Calculated properties

Sr2SeH2 in P-3m1; DFT-r2SCAN; volume 23 Å³/atom
Ga3PSb2 in P3m1; DFT-PBEsol; volume 26 Å³/atom
MgGa2S3Se in P1; SevenNet-l3i5 (machine-learned potential); volume 24 Å³/atom
TiSiC2 in P3m1; DFT-PBEsol; volume 11 Å³/atom
LaYC4 in Cmmm; MACE-MPA-0 (machine-learned potential); volume 16 Å³/atom
Zn6S5Te in Cm, +1% uniaxial strain along [010]; PET-OMat-S (machine-learned potential); volume 22 Å³/atom
ordered Al1.5In0.5SbBi in Fmm2; DFT-r2SCAN; volume 32 Å³/atom
ZrPd3B in Pm-3m; DFT (LDA); volume 14 Å³/atom